Calculated properties

## Ca4PdAg in P4/mcc, No. 124
r²SCAN results
interband ε2 at 0.5 eV: 51
interband ε2 at 0.75 eV: 39
interband ε2 at 1 eV: 30
interband ε2 at 1.25 eV: 17
interband ε2 at 1.5 eV: 10
interband ε2 at 2 eV: 4.7

## BaGa2Al2 in I4/mmm, No. 139
r²SCAN results
interband ε2 at 3 eV: 19
interband ε2 at 5 eV: 4.7

## W2RuIr5 in Amm2
r²SCAN results
interband ε2 at 0.5 eV: 38
interband ε2 at 0.75 eV: 35
interband ε2 at 1 eV: 36
interband ε2 at 1.25 eV: 35
interband ε2 at 1.5 eV: 32
interband ε2 at 2 eV: 32

## GeP4 in P2_1/c, No. 14
r²SCAN results
interband ε2 at 0.5 eV: 21
interband ε2 at 0.75 eV: 17
interband ε2 at 1 eV: 18
interband ε2 at 1.25 eV: 18
interband ε2 at 1.5 eV: 18
interband ε2 at 2 eV: 22

## LaIrAl5 in P4/mmm, No. 123
r²SCAN results
interband ε2 at 0.5 eV: 28
interband ε2 at 0.75 eV: 26
interband ε2 at 1 eV: 32
interband ε2 at 1.25 eV: 24
interband ε2 at 1.5 eV: 21
interband ε2 at 2 eV: 17

## La2Co2SnGeC in Cm, No. 8
r²SCAN results
interband ε2 at 0.5 eV: 35
interband ε2 at 0.75 eV: 26
interband ε2 at 1 eV: 24
interband ε2 at 1.25 eV: 24
interband ε2 at 1.5 eV: 21
interband ε2 at 2 eV: 16

## Sr2Au3InGe4 in P-4m2, No. 115
r²SCAN results
interband ε2 at 0.5 eV: 73
interband ε2 at 0.75 eV: 41
interband ε2 at 1 eV: 20
interband ε2 at 1.25 eV: 15
interband ε2 at 1.5 eV: 14
interband ε2 at 2 eV: 18

## MgNi8 in I4/mmm, No. 139
r²SCAN results
interband ε2 at 0.5 eV: 100
interband ε2 at 0.75 eV: 43
interband ε2 at 1 eV: 39
interband ε2 at 1.25 eV: 34
interband ε2 at 1.5 eV: 29
interband ε2 at 2 eV: 20

## InBi4 in C2/m, No. 12
r2SCAN+rVV10 results
interband ε2 at 3 eV: 7.3
interband ε2 at 5 eV: 3.9

## La2NiAu in Pmc21
r²SCAN results
interband ε2 at 3 eV: 11
interband ε2 at 5 eV: 5.2

## HgZnO2 in I-42d, No. 122
r²SCAN results
interband ε2 at 3 eV: 2.6
interband ε2 at 5 eV: 1.4

## Mg4Ru5P2 in Pbam, No. 55
r²SCAN results
interband ε2 at 3 eV: 12
interband ε2 at 5 eV: 8.3

## LaNi2Al9 in I4_1/amd, No. 141
r²SCAN results
interband ε2 at 0.5 eV: 132
interband ε2 at 0.75 eV: 82
interband ε2 at 1 eV: 58
interband ε2 at 1.25 eV: 49
interband ε2 at 1.5 eV: 34
interband ε2 at 2 eV: 28

## Mg6Pt in Cmcm, No. 63
r²SCAN results
interband ε2 at 0.5 eV: 101
interband ε2 at 0.75 eV: 84
interband ε2 at 1 eV: 48
interband ε2 at 1.25 eV: 32
interband ε2 at 1.5 eV: 28
interband ε2 at 2 eV: 14

## VWB2 in Pmc2_1, No. 26
r²SCAN results
interband ε2 at 0.5 eV: 85
interband ε2 at 0.75 eV: 49
interband ε2 at 1 eV: 32
interband ε2 at 1.25 eV: 28
interband ε2 at 1.5 eV: 19
interband ε2 at 2 eV: 21

## ScMgZr2 in Pmm2, No. 25
r²SCAN results
interband ε2 at 3 eV: 14
interband ε2 at 5 eV: 5.1

## Cu6SnWS8 in P-4m2, No. 115
r²SCAN results
interband ε2 at 3 eV: 5.6
interband ε2 at 5 eV: 6.4

## Co2Pt in Immm, No. 71
r²SCAN results
interband ε2 at 0.5 eV: 79
interband ε2 at 0.75 eV: 61
interband ε2 at 1 eV: 50
interband ε2 at 1.25 eV: 33
interband ε2 at 1.5 eV: 29
interband ε2 at 2 eV: 23

## Y6P5Br in C2/m
r²SCAN results
interband ε2 at 0.5 eV: 6.0
interband ε2 at 0.75 eV: 3.3
interband ε2 at 1 eV: 2.3
interband ε2 at 1.25 eV: 1.4
interband ε2 at 1.5 eV: 0.95
interband ε2 at 2 eV: 2.1

## Ti2WP2 in P4/mbm, No. 127
r²SCAN results
interband ε2 at 3 eV: 13
interband ε2 at 5 eV: 10

## Au2NbAl in P4/mmm, No. 123
r²SCAN results
interband ε2 at 3 eV: 17
interband ε2 at 5 eV: 8.0

## Ti2AgN in Pmmn
r²SCAN results
interband ε2 at 0.5 eV: 57
interband ε2 at 0.75 eV: 43
interband ε2 at 1 eV: 39
interband ε2 at 1.25 eV: 31
interband ε2 at 1.5 eV: 31
interband ε2 at 2 eV: 18

## NbNi3Ga2 in P4/mmm, No. 123
r²SCAN results
interband ε2 at 0.5 eV: 49
interband ε2 at 0.75 eV: 26
interband ε2 at 1 eV: 18
interband ε2 at 1.25 eV: 17
interband ε2 at 1.5 eV: 15
interband ε2 at 2 eV: 11

## NiPtTe2 in P3m1, No. 156
r2SCAN+rVV10 results
interband ε2 at 3 eV: 9.1
interband ε2 at 5 eV: 5.9